Simulation summary

barium titanium sulfide (space group No. 167) | r²SCAN | formation energy per atom: -1.92 eV per atom
Ag2ZnF4 (space group No. 82) | HSE | formation energy per atom: -1.61 eV per atom
calcium thioaluminate (space group No. 97) | MACE-MPA-0+D3(BJ) (machine-learned potential) | formation energy per atom: -1.50 eV per atom
V2Cu3Ir3 (space group No. 187) | r²SCAN | formation energy per atom: -0.25 eV per atom
TaVMoRh (space group No. 216) | HSE | formation energy per atom: -0.30 eV per atom
La2PtAu (space group No. 38) | r²SCAN | formation energy per atom: -1.08 eV per atom
SrCuBi (space group No. 194) | r²SCAN | formation energy per atom: -0.64 eV per atom
Cs2RbTlPd2S4 (space group No. 8) | HSE | formation energy per atom: -0.87 eV per atom